First-principles data

Calculations on ScMnCl5 [C2/c] with DFT (r2SCAN) (remark: doubtful) yield a mean electron mass of 2.05 m_e.
With DFT (r2SCAN), we obtain for C6H16O14 [P-1] (P = 4 GPa) a mean electron mass of 0.68 m_e.
Calculations on monoclinic benzene (C6H6) [P21/c] (at 0.5 GPa) with r²SCAN+D3(BJ) yield a mean electron mass of 1.31 m_e.
Calculations on C26H20N2O4Se4 [C2/c] with rev-vdW-DF2 yield a mean electron mass of 2.38 m_e.